DFT results

We ran LAK on r²SCAN geometries on an O atom (bonded to 2 In and 2 Zn at 1.98 to 2.40 Å) in In-Ga-Zn oxide (amorphous, 4:2:3 metal atomic ratio) (pristine structure from quench run 4) (remark: such values missed their lab check; a learned potential made the glass) and found that its ¹⁷O quadrupole coupling C_Q (eQV_zz/h) is -2.03 MHz.
When an O atom (bonded to 3 In and 1 Zn at 1.96 to 2.54 Å) in indium zinc oxide (amorphous, 1 In per 1 Zn) (pristine structure from quench run 1) is calculated with HSE06 on r²SCAN geometries (remark: such values missed their lab check; a learned potential made the glass), the ¹⁷O quadrupole coupling C_Q (eQV_zz/h) is 2.77 MHz.
When an O atom (bonded to 1 In and 1 Ga at 1.78 to 2.04 Å) in amorphous InGaZnO4 quenched at 3 K/ps (pristine structure from quench run 8) is calculated with r2SCAN (remark: such values missed their lab check; a learned potential made the glass), the ¹⁷O quadrupole coupling C_Q (eQV_zz/h) is -4.27 MHz and the EFG asymmetry parameter η is 0.89.
We ran LAK on r²SCAN geometries on an O atom (bonded to 1 Ga and 2 Zn; 3.20 Å from the defect) at an O vacancy (charge +2; the missing O was bonded to 2 Ga and 1 Zn; nearest metals Zn at 1.9 Å, Ga at 2.2 Å, Zn at 2.5 Å, Zn at 2.6 Å and Ga at 2.9 Å) in In-Ga-Zn oxide (amorphous, 1:1:2 metal atomic ratio) (remark: such values missed their lab check; a learned potential made the glass; includes a lasting rearrangement of the glass) and found that its ¹⁷O quadrupole coupling C_Q (eQV_zz/h) is 4.92 MHz.
We ran LAK on r²SCAN geometries on an O atom (bonded to 1 In and 3 Zn; 3.78 Å from the defect) at an O vacancy holding one H (charge +1; as H on metal; the missing O was bonded to 3 In and 1 Zn; nearest metals Zn at 2.0 Å, In at 2.1 Å, In at 2.2 Å, In at 2.7 Å and Zn at 2.8 Å) in indium zinc oxide (amorphous, 1 In per 3 Zn) (remark: such values missed their lab check; a learned potential made the glass) and found that its ¹⁷O quadrupole coupling C_Q (eQV_zz/h) is 2.25 MHz.
We ran r2SCAN on an O atom (bonded to 3 In and 1 Ga at 1.95 to 2.40 Å) in amorphous In-Ga oxide (In:Ga = 2:1) (defect-free, quenched sample 1) (remark: such values missed their lab check; a learned potential made the glass; the sign means little, as η is near 1) and found that its ¹⁷O quadrupole coupling C_Q (eQV_zz/h) is -2.79 MHz and its EFG asymmetry parameter η is 0.90.
When an O atom (bonded to 2 In and 2 Zn at 1.89 to 2.19 Å) in indium zinc oxide (amorphous, 2 In per 1 Zn) (pristine structure from quench run 2) is calculated with r²SCAN with semicore states (remark: such values missed their lab check; a learned potential made the glass), the ¹⁷O quadrupole coupling C_Q (eQV_zz/h) is 2.50 MHz.
When an O atom (bonded to 2 In and 2 Zn; 2.72 Å from the defect) at an O vacancy holding one H (charge -1; as H on metal; the missing O was bonded to 3 In; nearest metals In at 2.1 Å, In at 2.1 Å, In at 2.2 Å, Ga at 3.3 Å and In at 3.3 Å) in In-Ga-Zn oxide (amorphous, 2:1:2 metal atomic ratio) is calculated with r2SCAN (remark: such values missed their lab check; a learned potential made the glass; metals trap two of the electrons, and in HSE06 such forms are almost never as stable as charge +1), the ¹⁷O quadrupole coupling C_Q (eQV_zz/h) is 1.67 MHz and the EFG asymmetry parameter η is 0.45.
When an O atom (bonded to 2 In and 1 Zn; 3.44 Å from the defect) at an O vacancy holding one H (charge -1; as H on metal; the missing O was bonded to 3 In and 1 Zn; nearest metals Ga at 1.6 Å, In at 1.7 Å, In at 2.4 Å, Zn at 3.0 Å and In at 3.6 Å) in In-Ga-Zn oxide (amorphous, 2:1:1 metal atomic ratio) is calculated with LAK on r²SCAN geometries (remark: such values missed their lab check; a learned potential made the glass; metals trap two of the electrons, and in HSE06 such forms are almost never as stable as charge +1), the ¹⁷O quadrupole coupling C_Q (eQV_zz/h) is 3.80 MHz.
When an O atom (bonded to 2 In, 1 Ga and 1 Zn; 2.66 Å from the defect) at interstitial H (charge -1; as a hydroxyl; nearest metals Ga at 2.4 Å, Zn at 2.6 Å, Zn at 2.6 Å, In at 2.8 Å and Ga at 2.9 Å) in In-Ga-Zn oxide (amorphous, 2:2:1 metal atomic ratio) is calculated with HSE06 on r²SCAN geometries (remark: such values missed their lab check; a learned potential made the glass; it may ionize in a larger cell; metals trap two of the electrons, and in HSE06 such forms are almost never as stable as charge +1), the ¹⁷O quadrupole coupling C_Q (eQV_zz/h) is 1.78 MHz.
We ran HSE06 on r²SCAN geometries on an O atom (bonded to 3 In and 1 Zn; 3.96 Å from the defect) at interstitial H (charge +1; as a hydroxyl; nearest metals In at 2.5 Å, In at 2.6 Å, In at 2.6 Å, In at 2.9 Å and In at 3.1 Å) in In-Ga-Zn oxide (amorphous, 10:1:1 metal atomic ratio) (remark: such values missed their lab check; a learned potential made the glass) and found that its ¹⁷O quadrupole coupling C_Q (eQV_zz/h) is -1.35 MHz.
When an O atom (bonded to 1 In and 2 Ga; 3.09 Å from the defect) at an O vacancy (charge 0; the missing O was bonded to 2 Ga and 1 Zn; nearest metals Ga at 1.5 Å, Ga at 1.6 Å, Zn at 2.1 Å, Zn at 3.4 Å and Ga at 3.5 Å) in In-Ga-Zn oxide (amorphous, 1:2:1 metal atomic ratio) is calculated with HSE06 on r²SCAN geometries (remark: such values missed their lab check; a learned potential made the glass), the ¹⁷O quadrupole coupling C_Q (eQV_zz/h) is 5.49 MHz.